First-principles data

Compound & Method & Shortest bond from adsorbate N to surface Cu [Å] & Shortest bond from adsorbate Si to surface Cu [Å] & Longest C-N bond length within the adsorbate [Å] & C-C bond length within the adsorbate [Å] & N-Si bond length within the adsorbate [Å] \\
\hline
SiN(C(CH$_3$)(NCH$_3$))(CH$_3$) on Cu(111) & rev-vdW-DF2 & 2.08 & 2.21 & 1.46 & 1.51 & 1.77 \\